Simulation summary

Co4NiPt in Pmn21, 2 + 2 superlattice / GGA-PBEsol / average distance between Ni and its 12 nearest neighbours 2.510 Å
Sc2NiRuGa2 in Pmma, 2 + 2 superlattice / r²SCAN / average distance between Ni and its 12 nearest neighbours 2.756 Å